Calculated properties

W in Im-3m, He_i at the pure screw dislocation, b = (1/2)⟨111⟩,, slip vector 1/2⟨111⟩, line sense along ⟨111⟩, one defect per 8.2 Å of dislocation length
functional: DFT (PBEsol)
He nearest-neighbour distance at the dislocation core: 1.72 Å
q_Löwdin(He) at the dislocation core: 0.24 e
separation between the most favourable binding site and the centre of the dislocation core: 1.2 Å
excess Voronoi cell volume at its preferred segregation site in the solute-free core: 2.8 %